Computed values

compound & system & functional & remark & result \\
\hline
Si(110) surface with its remaining dangling bonds terminated by H & reaction AsH3(g) → AsH2* + H* (dissociative adsorption; AsH2 goes to the Si atom and H to the Ge atom) at two bonded surface atoms (bare Si and bare Ge), 1.25 nm² supercell & transition-state theory on rev-vdW-DF2//r2SCAN+rVV10 & r2SCAN+rVV10 missed its lab check on barriers & log10 r (r in s⁻¹ per free site), from the gas phase at 1 Torr and 400 °C 2.8; log10 r (r in s⁻¹ per free site), from the gas phase at 1 Torr and 600 °C 2.7; log10 r (r in s⁻¹ per free site), from the gas phase at 1 Torr and 800 °C 2.7; log10 r (r in s⁻¹ per free site), from the gas phase at 1 Torr and 1000 °C 2.8; log10 k_ads→TS (k in s⁻¹) at 400 °C 9.1; log10 k_ads→TS (k in s⁻¹) at 600 °C 9.9 \\
H at the coincidence interface of Rh(111) with O-terminated α-quartz SiO2(0001) & one solute atom per 0.81 nm², matched at 13:4 surface cells, rotated by 13.9°, SiO2 strained by -1.5% and -1.5% & r²SCAN & not checked against measurements; an idealized interface, with no sites tried inside the SiO2; the host has moments that may be an artifact; the fracture surfaces are metastable; the bare oxygen-rich face may have a lower form & ΔE_FS of an interstitial solute, bulk Rh site to Rh fracture surface (negative if bound) -0.84 eV \\
the reaction MoH2Cp2* + H* → MoH2(Cp)* + CpH* on Mo(110) precovered with 11.4 H per nm² & 1.75 nm² cell & optB88-vdW//rev-vdW-DF2 & the same calculation in rev-vdW-DF2 missed its lab check on clean surfaces' barriers; an adsorbed state may be short-lived; the barrier may be far too high, as the path may not begin at the reactant's lowest pose; the barrier may be too low, as DFT didn't follow the whole path; DFT didn't follow the whole path & activation energy relative to the separately adsorbed reactants 1.75 eV \\
Si32C16O48H32 supercell representing OSG (SiCOH) with one CH2 bridge per three oxygen bridges & one HCl molecule, most favorable site in one cell, center to nearest glass atom 2.99 Å before insertion, shortest contact after insertion 1.77 Å for H–O & r2SCAN+rVV10 & not checked against measurements; the glass is a bond-switching model & solution energy E_sol (gas-phase reference, negative = bound) -0.51 eV; zero-point vibrational energy (ZPVE) correction to the solution energy 0.05 eV \\
gaseous CClBr & name: bromochloromethylene & r2SCAN-D4//ωB97X-D3(BJ) & not checked against measurements & vertical electron affinity 1.51 eV; EA (adiabatic) 1.94 eV; vertical detachment energy (VDE) of the anion 2.19 eV \\
amorphous Hf2Si2O5N2 network & reaction Hf-O + H2O → Hf-OH + H-O of one molecule with one Hf-O bond, for one typical 2.11 Å bond joining the target Hf (neighbors: 4 O, 2 N) to the leaving O (neighbors: 1 Si, 2 Hf, angles to this bond 97° and 100°) & r2SCAN+rVV10 & barely checked against measurements; a learned potential made the glass; other bonds change too; probably about 0.2 eV too low, to judge by coupled cluster on molecules; the search is unsure in glasses with a metal; the attacked bond doesn't fully break; a higher saddle may lie on the way & energy of the transition state with respect to the separated reactants (free molecule and glass) 1.10 eV \\
gas-phase reaction MoCp(CO)2(NO) → MoCp(CO)(NO) + CO & - & a collision-limit estimate on ωB97M-V//PBE0-D3(BJ) & not checked against measurements; a ground state's spin is unsure & upper bound on log10(k∞/s⁻¹) at 200 °C -3.7; upper bound on log10(k∞/s⁻¹) at 300 °C 0.1; upper bound on log10(k∞/s⁻¹) at 400 °C 2.8 \\
perovskite cell of 4 SrTiO3 units with co-substitution of 1 Sr by Na and 1 O by F & single-domain Cm phase, lowest-energy configuration sampled, clamped at its stress-free lattice, 0 K, pseudocubic axes ordered a ≤ b ≤ c & GGA-PBEsol & the same calculation in r2SCAN+rVV10 missed its lab check; a very soft mode makes the permittivity uncertain along one axis; functionals disagree over twofold along one direction; the cell is polar, so this may be a frozen ferroelectric's response; its symmetry isn't settled; omits the quantum motion that keeps real SrTiO3 non-polar & orientationally averaged static dielectric constant 194; static dielectric constant along a 106; static dielectric tensor component ε_bb 423; static permittivity parallel to the c axis 53.3 \\